{"compound": "triclinic Mn3 O5", "space_group": "P-1, #2", "method": "r²SCAN+U", "elastic stiffness constant C11 [GPa]": 299, "elastic stiffness constant C12 [GPa]": 133, "elastic stiffness constant C13 [GPa]": 110, "elastic stiffness constant C22 [GPa]": 261, "elastic stiffness constant C23 [GPa]": 121, "elastic stiffness constant C33 [GPa]": 223}
{"compound": "orthorhombic B1 Ni2 Pd1", "space_group": "Cmcm, #63", "method": "r2SCAN meta-GGA", "400–700 nm absorption cross section per volume of a sphere in water in the small-particle limit [μm²/μm³]": 21, "700–1350 nm absorption cross section per volume of a sphere in water in the small-particle limit [μm²/μm³]": 4.1}
{"compound": "tetragonal Cr3 Pt1 V4", "space_group": "P4/mmm, #123", "method": "r2SCAN meta-GGA", "450 nm reflectance [%]": 59, "550 nm reflectance [%]": 57, "633 nm reflectance [%]": 54, "650 nm reflectance [%]": 55}
{"compound": "monoclinic Cd1 Ge1 O3", "space_group": "C2/c, #15", "measured": "density 5.7 g/cm³ (diopside type, direct density measurement)", "method": "r2SCAN meta-GGA", "modulus of rigidity [GPa]": 40.5, "Young's modulus [GPa]": 108, "Poisson's ratio": 0.33, "density [g/cm^3]": 5.94, "bulk modulus [GPa]": 102, "universal anisotropy": 0.55}
{"compound": "monoclinic Ag1 Na1 Rb1 Sb1", "space_group": "P21/m, #11", "method": "r²SCAN+rVV10", "electric field gradient Vzz at Rb [×10²¹ V/m²]": -2.83, "quadrupole asymmetry parameter for rubidium": 0.20, "magnitude of e²qQ/h at the Rb site [MHz]": 9.14, "highest Rb NQR frequency [MHz]": 4.60, "electric field gradient Vzz at Na [×10²¹ V/m²]": 0.51, "quadrupole asymmetry parameter for sodium": 0.22}
{"compound": "BaIn2ThCl8", "space_group": "Pmmm", "method": "r²SCAN+rVV10", "minimum thorium–chlorine bond distance d_min [Å]": 2.77, "minimum indium–chlorine bond distance d_min [Å]": 3.03, "minimum barium–chlorine bond distance d_min [Å]": 3.10}
{"compound": "cubic La6 P17 Pd6", "space_group": "I-43m, #217", "method": "r2SCAN meta-GGA", "modulus of rigidity [GPa]": 52.9, "Young's modulus [GPa]": 135, "Poisson's ratio": 0.28, "density [g/cm^3]": 5.77, "bulk modulus [GPa]": 100, "universal anisotropy": 0.22}
{"compound": "rhombohedral Ba6 N6 O1 Re2", "space_group": "R-3, #148", "method": "r2SCAN meta-GGA", "remark": "metallic, and in good metals electrons carry most of the heat", "bulk-to-shear modulus ratio": 2.12, "P-wave velocity VP [km/s]": 3.80, "transverse speed of sound [km/s]": 2.05, "Debye-averaged speed of sound [km/s]": 2.29, "ΘD [K]": 242, "minimum lattice thermal conductivity [W/m·K]": 0.56}
{"compound": "monoclinic Cu2 S1 Se1 Te1 Zr1", "space_group": "C2/m, #12", "method": "HSE06 hybrid DFT", "calculated direct band gap [eV]": 0.84, "calculated Eg^SOC [eV]": 0.49, "calculated smallest direct gap including spin–orbit coupling (SOC) [eV]": 0.77}
{"compound": "monoclinic Bi2 Mg8 Rh1", "space_group": "C2/m, #12", "method": "r2SCAN meta-GGA", "N(EF) with SOC [per eV per atom]": 0.32}
{"compound": "C5H4IN2O2Rh", "space_group": "P21/c", "method": "r²SCAN+rVV10", "number of electrons in occupied 4d states per Rh atom": 8.0, "centre of gravity of the occupied Rh 4d states with respect to the top of the valence band [eV]": -2.88, "number of electrons in occupied 2p states per C atom": 2.5, "centre of gravity of the occupied C 2p states with respect to the top of the valence band [eV]": -6.31, "number of electrons in occupied 2p states per O atom": 4.4, "centre of gravity of the occupied O 2p states with respect to the top of the valence band [eV]": -7.32}
{"compound": "tetragonal Mg1 Pr1 Sn1", "space_group": "I4/mmm, #139", "method": "r2SCAN meta-GGA", "V/N [Å^3/atom]": 28}